First-principles data

(110) CsCl-type RhMg surface, film thickness 13.1 Å
functional: revPBE
remark: doubtful: it includes the strain energy of another functional's geometry
surface energy: 1.4 J/m2

(010) ordered Mg0.5Zn0.5O surface (space group Cmmm, no. 65), film thickness 11.8 Å
functional: PBE
surface energy: 3.0 J/m2

(11-20) CoRh surface (space group P-6m2, no. 187), film thickness 5.2 Å
functional: SevenNet-l3i5 (machine-learned potential)
surface energy: 2.2 J/m2

InAuSb2 (space group P3m1), (11-20) surface, 4.3 Å film
functional: PBE
remark: doubtful: it includes the strain energy of another functional's geometry
surface energy: 0.3 J/m2

(111) α-Fe surface, film thickness 4.9 Å
functional: revPBE
remark: doubtful: it includes the strain energy of another functional's geometry
surface energy: 2.6 J/m2
experiment: Fe (δ, Im-3m): mean surface energy = 1.91 J/m² (at melting point, in argon, zero creep)

(001) PdRuSi2 surface (space group P21, no. 4), film thickness 14.2 Å
functional: PBE
remark: doubtful: it includes the strain energy of another functional's geometry
surface energy: 1.7 J/m2

(100) Al3CuLa surface (space group I4mm, no. 107), film thickness 4.3 Å
functional: PBE+D3(BJ)
remark: doubtful: it includes the strain energy of another functional's geometry
surface energy: 1.6 J/m2

rock-salt NaCl (space group Fm-3m), (110) surface, 11.9 Å film
functional: r2SCAN+D3(BJ)
remark: doubtful: it includes the strain energy of another functional's geometry
surface energy: 0.5 J/m2
experiment: NaCl (Fm-3m): surface energy = 0.3 J/m² (experimental)

SrTe2 (space group Pa-3), (001) surface, 15.9 Å film
functional: PET-MAD-S 1.6 (machine-learned potential)
surface energy: 0.3 J/m2

(10-10) Sn2ZnNi surface (space group P-3m1, no. 164), film thickness 7.3 Å
functional: LDA
surface energy: 1.1 J/m2

BaNa2S2 (space group P-3m1), (11-20) surface, 13.6 Å film
functional: MACE-MPA-0 (machine-learned potential)
surface energy: 0.5 J/m2

(001) RuSrO3 surface (space group Pnma, no. 62), film thickness 5.5 Å
functional: MACE-MPA-0 (machine-learned potential)
surface energy: 1.1 J/m2

(110) BSbO4 surface (space group I41/amd, no. 141), film thickness 4.4 Å
functional: MACE-MPA-0 (machine-learned potential)
surface energy: 0.9 J/m2

(110) half-Heusler CoZrSb surface, film thickness 6.5 Å
functional: PBE
surface energy: 1.7 J/m2

(11-20) Ta2C surface (space group R-3m, no. 166), film thickness 7.7 Å
functional: SevenNet-0 (machine-learned potential)
surface energy: 3.1 J/m2

(001) rock-salt YSb surface, film thickness 12.2 Å
functional: PET-OMat-S (machine-learned potential)
surface energy: 0.5 J/m2

WTiO4 (space group Cmmm), (010) surface, 13.9 Å film
functional: vdW-DF-C09
surface energy: 1.2 J/m2

(110) ordered Hf0.5Zr0.5O2 surface (space group I41/a, no. 88), film thickness 7.1 Å
functional: PBE
surface energy: 1.0 J/m2

ilmenite-type MnNiO3 (space group R-3), (0001) surface, 4.6 Å film
functional: PBEsol
remark: not the ground state; doubtful: it includes the strain energy of another functional's geometry
surface energy: 1.0 J/m2

baddeleyite (ZrO2), (010) slab, film thickness 10.4 Å
functional: rigid-ion Morse (force field)
surface energy: 3.9 J/m2
experiment: ZrO2 (monoclinic, P21/c): mean surface energy = 1.9 J/m² (surface enthalpy, derived from calorimetric data)

(11-20) GaInAsSb surface (space group P3m1, no. 156), film thickness 6.5 Å
functional: PET-OMAD-S (machine-learned potential)
surface energy: 0.4 J/m2

(110) CuAl surface (space group P4/mmm, no. 123), film thickness 18.0 Å
functional: PBEsol
surface energy: 1.2 J/m2

(010) Zn3Hg2S4Se surface (space group Imm2, no. 44), film thickness 7.9 Å
functional: SCAN
remark: doubtful: it includes the strain energy of another functional's geometry
surface energy: 0.4 J/m2

(010) Al4WTi surface (space group Amm2, no. 38), film thickness 5.7 Å
functional: PBEsol
surface energy: 1.9 J/m2

(0001) corundum-type V2O3 surface, film thickness 9.6 Å
functional: PET-OMat-S (machine-learned potential)
surface energy: 1.3 J/m2

(110) zinc-blende HgSe surface (space group F-43m, no. 216), film thickness 4.3 Å
functional: LDA
remark: doubtful: it includes the strain energy of another functional's geometry
surface energy: 0.3 J/m2

(110) Li surface (space group Im-3m, no. 229), film thickness 9.7 Å
functional: r²SCAN
surface energy: 0.5 J/m2

(100) Cu2Pt surface (space group I4/mmm, no. 139), film thickness 4.1 Å
functional: PET-OMat-S (machine-learned potential)
surface energy: 1.8 J/m2

(001) B27 TiSi surface, film thickness 5.0 Å
functional: PBEsol
surface energy: 2.6 J/m2

(110) NiFe2 surface (space group I4/mmm, no. 139), film thickness 3.5 Å
functional: PET-OMat-S (machine-learned potential)
surface energy: 2.4 J/m2

rutile SnO2 (space group P42/mnm), (110) surface, 13.5 Å film
functional: PBEsol
surface energy: 1.1 J/m2

Al (space group Fm-3m), (001) surface, 6.0 Å film
functional: MACE-MPA-0 (machine-learned potential)
surface energy: 1.0 J/m2
experiment: Al (Fm-3m): mean surface energy = 0.98 J/m²